Computed values

Crystal	Symmetry	System	Method	Remark	Result
rhombohedral LaAlO3	-	ruthenium-on-lanthanum substitution (RuLa)	r2SCAN with HSE06 band edges	less sure for a partly filled d or f shell; r2SCAN misplaces the host's 4f levels; the host's gap may be too narrow	trap level Et − Ev (−/2−) 3.68 eV; trap depth Ec − Et (−/2−) 1.64 eV
amorphous SiO2 with 4.1 OH/nm²	-	band of the Si-O stretch of OH bonded to Si (the 2nd highest in wavenumber of 3 such; one mode per cell) at the reacting site after the step (O)2Hf(NEtMe)2* + H2O → (O)2Hf(NEtMe)(OH)* + HNEtMe (earlier: Hf(NEtMe)4 binds at O-H and loses NEtMe as HNEtMe, then the grafted group loses NEtMe as HNEtMe to another O-H), A_cell = 1.5 nm²	rev-vdW-DF2	such values missed their lab check in r2SCAN+rVV10; one small patch, and a learned potential made the glass; the product may have lower forms	harmonic vibrational frequency 990 1/cm
beta-Ga2O3	C2/m	Ca on Ga's site next to Cl on O's site, charge +2, spin 1, on the Ga site with 4 O at a mean 1.84 Å and the O site with 3 Ga at a mean 1.91 Å, about C1 symmetry, nucleus: Cl with 2 Ga at 2.36 Å and 1 Ca at 2.60 Å, part of the defect, 3.13 Å from the atom with the most spin	HSE06	the isotropic part lacks core polarization; in a test radical the isotropic part was over 25% off the all-electron value	isotropic part of the ³⁵Cl hyperfine interaction 0.16 MHz; A_aniso(³⁵Cl) (A∥ = A_iso + 2A_aniso) 0.76 MHz
hydroxylated monoclinic HfO2(001), with 7.6 bridging OH per nm²	-	C atom (in C11H24N3Zr; bonded to H and 2 C; one of 4 alike) of reacted ZrCp(NMe2)3 (turned into C11H24N3Zr (with H from the slab, on Hf and O)), coverage 0.95 per nm²	r2SCAN ΔSCF on r2SCAN+rVV10 geometries	not checked against measurements; other products may be lower	core-level shift of C 1s relative to C bonded to H, 2 C and Zr in gaseous ZrCp(NMe2)3 -1.26 eV; initial-state part of the C 1s shift (relative to C bonded to H, 2 C and Zr in gaseous ZrCp(NMe2)3) -0.11 eV; final-state (screening) part of the C 1s shift (relative to C bonded to H, 2 C and Zr in gaseous ZrCp(NMe2)3) -1.15 eV
orthorhombic TiSi	Pnma	cadmium-on-titanium substitution (CdTi)	optB86b-vdW on r2SCAN geometries	not checked against measurements	heat of solution of cadmium (references: bulk Cd and bulk Ti) 3.77 eV
dicobalt hexacarbonyl tert-butylacetylene adsorbed on a free monolayer of WS2	-	molecular adsorbate, areal density 0.72 nm⁻²	RPBE-D3//r2SCAN+rVV10	not checked against measurements	adsorption energy E_ads (negative = exothermic) -0.87 eV
a-Ga-Zn-O (cation ratio Ga:Zn = 1:1)	-	13 O atoms (those within 4 Å of the defect) at an O vacancy (charge +2; the missing O was bonded to 2 Ga and 1 Zn; nearest metals Ga at 2.0 Å, Ga at 2.1 Å, Zn at 2.1 Å, Ga at 2.2 Å and Ga at 3.2 Å)	r2SCAN	not checked against measurements; a learned potential made the glass; includes a lasting rearrangement of the glass; without the cell's charged background, about 0.2 eV higher per unit of positive charge	initial-state contribution to the mean oxygen 1s binding-energy shift from the same atoms in the absence of the defect 0.08 eV
sapphire (Al2O3)	-	zirconium-hafnium pair (ZrAl–HfAl), charge -1, spin 1/2, about C1 symmetry, nucleus: Al with 6 O at 1.82 to 1.99 Å, 3.5 Å from the atom with the most spin	HSE06	the isotropic part lacks core polarization	smallest-magnitude principal component of A(²⁷Al) 22.6 MHz; intermediate-magnitude principal component of A(²⁷Al) 22.9 MHz; largest-magnitude principal component of A(²⁷Al) 24.0 MHz
an O vacancy with 2 La in place of 2 Hf beside it near the interface of amorphous HfO2 on monolayer WS2	-	1.1 Å into the amorphous HfO2 from interface 1	HSE06+D3(BJ)	one site in one model; a metastable level; a nearby site is lower; a lower state of another sort isn't counted; involves a charge at which the stack's own anions bond to each other; this method missed its lab check	defect level (+2/+1) above the valence band edge of monolayer WS2 0.69 eV
aqueous reaction of the HF2⁻ ion with Ga(OH)2(H2O)–OSi(OH)3 (a molecular model of gallium silicate) to cleave the Ga–O linkage	-	explicit solvation by 3 further H2O, 1 mol dm⁻³ etchant, mechanism in which the metal first coordinates the new ligand	ωB97M-V/SMD//B3LYP-D4	this method missed its lab check; includes the metal's uptake of water; the metal may hold too few waters; forms with a further bridge, which can be much lower, were left out	electronic energy of the reactant complex relative to the isolated reactants -107.2 kJ mol⁻¹; relative electronic energy of TS3 (H transfer, separated reactants set to zero) -90.9 kJ mol⁻¹
gas-phase ion-pair formation e⁻ + NbCl4(OSiMe3) → NbCl3(OSiMe3)⁺ + Cl⁻ + e⁻	-	-	ωB97M-V//ωB97X-D3(BJ)	not checked against measurements	thermochemical onset at 0 K 6.40 eV
the product complex of the gas-phase abstraction ZrF4 + SiCl3 → ZrF3 + SiCl3F	-	doublet	PW6B95-D3(BJ)//ωB97X-D3(BJ)	not checked against measurements	298 K enthalpy referenced to the isolated reactants -23.2 kJ mol⁻¹
Cd-doped wurtzite ZnS with Cd on 41.7% of cation sites	-	zero external stress, random alloy modelled by one Zn28Cd20S48 SQS, no domain walls	HSE06	not checked against measurements	elastic stiffness constant C11 103 GPa; elastic stiffness constant C12 52 GPa; elastic stiffness constant C13 43 GPa; elastic stiffness constant C33 118 GPa; elastic stiffness constant C44 23 GPa
solid Cu(C5H2F7N2)2 (C5H2F7N2 has SMILES N=C(C(F)=C([NH-])C(F)(F)F)C(F)(F)F)	-	molecular crystal, sp. gr. P-1, Z(primitive) = 4	r2SCAN+rVV10//rev-vdW-DF2	the same calculation in rev-vdW-DF2 missed its lab check on differences between like compounds; melting and decomposition are ignored	common logarithm of the equilibrium vapor pressure in Pa at 25 °C -7.5; common logarithm of the equilibrium vapor pressure in Pa at 50 °C -5.5; common logarithm of the equilibrium vapor pressure in Pa at 100 °C -2.4; common logarithm of the equilibrium vapor pressure in Pa at 150 °C -0.1; T_subl at p_sat = 1 Torr 485 K
β-Si3N4(0001) with 6.0 NH2/nm² and 6.0 NH/nm²	-	band of the bend of NH bonded to Hf and Si (one mode per cell) at the reacting site after the step N-Hf(NH2)(NEtMe)2* + NH3 → N-Hf(NH2)2(NEtMe)* + HNEtMe (earlier: Hf(NEtMe)4 binds at N-H and loses NEtMe as HNEtMe, then NH3 replaces the grafted group's NEtMe with NH2, releasing HNEtMe), A_cell = 1.5 nm²	PBEsol	not checked against measurements; the product may have lower forms	out-of-plane IR intensity per cell 98 km/mol
cubic Ni	Fm-3m	free-standing [110] NW (diameter 0.46 nm), 4 atoms per unit cell	PBEsol	not checked against measurements	E − E_bulk per atom at 0 K 1.527 eV atom⁻¹; excess energy normalized by the nominal surface area at 0 K 2.74 J/m^2
cubic RuAl	Pm-3m	vacancy-mediated migration of tantalum, starting from Ta_Ru + V_Ru, lowest-energy pair with Ta moved to the Al site	RPBE on r2SCAN geometries	not checked against measurements; an upper bound; activation energies built on it missed their lab check	Em (3D) 2.58 eV; maximum saddle-point energy of the dopant-moving jumps, with the lowest dopant–vacancy pair as zero 2.03 eV
amorphous In-Ga-Zn-O (In:Ga:Zn = 2:1:2)	-	Zn atom (bonded to 5 O; 3.06 Å from the defect) at interstitial H (charge -1; as H on metal; nearest metals Ga at 1.6 Å, Ga at 1.9 Å, Zn at 3.1 Å, In at 3.1 Å and Ga at 3.4 Å)	r2SCAN	not checked against measurements; a learned potential made the glass; usually not the lowest form at this charge; includes a lasting rearrangement of the glass; without the cell's charged background, about 0.2 eV higher per unit of positive charge; with the core hole its sign may differ	initial-state ΔBE(Zn 1s) vs. the Zn mean in the defect-free film -0.18 eV; Zn 1s binding energy shift without final-state effects, relative to the same atom in the absence of the defect 0.01 eV
gaseous Hf(OEt)	-	name: ethoxohafnium	binary-encounter-Bethe (BEB) theory on G0W0 levels//ωB97X-D3(BJ)	not checked against measurements	σ_max (total electron-impact ionization) 14.5 Å²; electron ionization (EI) cross-section peak energy 62 eV
wurtzite AlN	P63mc	S on N's site next to a vacancy of Al, charge -1, spin 1/2, about C1 symmetry, nucleus: Al with 3 N at 1.86 to 1.88 Å and 1 S at 2.23 Å, 5.16 Å from the atom with the most spin	PBEsol on HSE06 geometries	-	²⁷Al CQ 7.70 MHz; Voronoi atomic spin population ρ 0.011 electrons
surface reaction cyclo[CH(SiH2)CHCHCHCH]* -> cyclo[CH(SiH)CHCHCHCH]* + H* on the (110) face of tetragonal MoSi2, Mo/Si-terminated	-	-	harmonic transition-state theory on RPBE//rev-vdW-DF2	-	log10(kf/s⁻¹) at 200 °C 11.1; log10(kf/s⁻¹) at 300 °C 11.5; log10(kf/s⁻¹) at 400 °C 11.8; log10 of the site-normalized backward rate constant in s⁻¹ at unit coverages, 300 °C 11.8
pristine molybdenum (110) substrate	-	Si atom (bonded to 3 O and C) of intact adsorbed (3-aminopropyl)triethoxysilane, adsorbate coverage of 0.65 per nm²	r2SCAN ΔSCF on r2SCAN+rVV10 geometries	its lab check passed, but had no case like this	EB(Si 2p3/2) (EF = 0, calibrated to one experimental line) 102.65 eV
C-type Y2O3	-	hydrogen-hafnium pair (H_i–Hf_Y), net charge +1, electron spin 1/2, host Y site with 6 bonds to O averaging 2.28 Å, symmetry close to C1	DD-PBE0 on HSE06 geometries	this charge is never the stable one	total spin population on the H atoms 0.63 electrons; total spin population on the Hf atoms 0.00 electrons; total spin population on the O atoms 0.37 electrons; total spin population on the Y atoms 0.00 electrons
gaseous Pt(MeCp)Me2(NH2)	-	name: amidodimethyl(methylcyclopentadienyl)platinum	B2GP-PLYP-D3(BJ)//ωB97X-D3(BJ)	not checked against measurements	vertical ionization potential 8.00 eV; adiabatic ionization potential 6.80 eV; adiabatic electron affinity (AEA) for forming the rearranged anion 0.87 eV; vertical electron detachment energy of the rearranged anion 2.97 eV